Simulation summary

## Ba2MgAl7 in P-4m2, neutral Ba vacancy, 30-atom cell
r2SCAN-L results
density of states within about 0.4 eV of the Fermi level: 0.352 states/eV per atom

## LaPd in P2_1/m
vdW-DF-C09 results
density of states within about 0.4 eV of the Fermi level: 0.773 states/eV per atom

## RuSn2 in I4/mcm
HSE06 results
density of states within about 0.4 eV of the Fermi level: 0.461 states/eV per atom

## MgTiPdIn in P4mm, Co(Pd) defect, 12.5% Co
PBEsol results
density of states within about 0.4 eV of the Fermi level: 0.756 states/eV per atom

## Ca4AuZn in P4/mmm, neutral Ar(i) defect, 24-atom cell
PBEsol results
density of states within about 0.4 eV of the Fermi level: 0.752 states/eV per atom

## Pd5Se2 in P-1, S(Se) defect, 1 in 8
HSE06 results
density of states within about 0.4 eV of the Fermi level: 0.410 states/eV per atom

## L10 VRh, Ni(Rh) defect, 1 in 16
LDA results
density of states within about 0.4 eV of the Fermi level: 1.096 states/eV per atom

## SrCaRuGa in Pm
r2SCAN+D3(BJ)-ATM results
density of states within about 0.4 eV of the Fermi level: 0.640 states/eV per atom

## Sc2SbS in R-3m, Te(S) defect, 1 in 7
r²SCAN results
density of states within about 0.4 eV of the Fermi level: 0.437 states/eV per atom

## ordered Si0.5Ge0.125Sn0.375 in Cmm2, neutral V(Sn) defect (next to 2 Si and 2 Sn), 32-atom cell
PBEsol results
density of states within about 0.4 eV of the Fermi level: 0.241 states/eV per atom

## WRu3Ge4 in R3, neutral W vacancy, 32-atom cell
HSE06 results
density of states within about 0.4 eV of the Fermi level: 0.403 states/eV per atom

## TaSi7C8 in R3m, N(C) defect (site 7 of 8), 12.5% N
HSE06 results
density of states within about 0.4 eV of the Fermi level: 0.085 states/eV per atom

## Pt12PdIn3 in P4/mmm, neutral V(In) defect (site 2 of 2), 32-atom cell
PBEsol results
density of states within about 0.4 eV of the Fermi level: 0.887 states/eV per atom

## TiMo3S4Se4 in P3m1, P substituting for S (site 1 of 4), 1 in 16
HSE06+D3(BJ) results
density of states within about 0.4 eV of the Fermi level: 0.084 states/eV per atom

## Sc3Cu2Al7 in C2/m
r²SCAN results
density of states within about 0.4 eV of the Fermi level: 0.386 states/eV per atom

## ordered Hf0.5Ti0.5Se1.5Te0.5 in P3m1, Sb(Te) defect, 1 in 4
rVV10 results
density of states within about 0.4 eV of the Fermi level: 0.459 states/eV per atom